DFT results

crystal; system; theory; nearest-neighbor N–Hf distance [Å]; radial force constant of the shortest N–Hf pair [eV/Å²]; distance between N and its 2nd closest neighboring Hf atom [Å]; bond-stretching force constant between nitrogen and its 2nd closest hafnium atom [eV/Å²]; interatomic distance r(N–Hf) to the 3rd closest Hf atom [Å]; spring constant for stretching between nitrogen and the 3rd closest hafnium atom [eV/Å²]
m-HfO2; point defect N_O, -1 charged defect at the triply coordinated oxygen position; HSE06; 1.98; 13.4; 2.00; 11.0; 2.05; 8.2